First-principles data

compound, system, functional, remark, result
reaction Al(CH3CH(CH2)CH3)2(EtCp)* → Al(CH3CH(CH2)CH3)2* + (EtCp)* on Al/Ir-terminated IrAl(110), -, optB88-vdW//rev-vdW-DF2, this method puts whole depositions too far uphill, "reaction energy E_rxn, non-interacting separate adsorbates -0.32 eV"
wurtzite CoO(0001) with 5.7 bridging OH per nm² (a model of cobalt's native oxide), "reaction O-H* + Ru(tmm)(CO)3 → O-Ru(CO)3(tmm·H)* (Ru(tmm)(CO)3 = tricarbonyl(trimethylenemethane)ruthenium), 1.40 nm² cell", HSE06-D3(BJ)//r2SCAN+rVV10, not checked against measurements, energy of the adsorbed products relative to the separated reactants -0.24 eV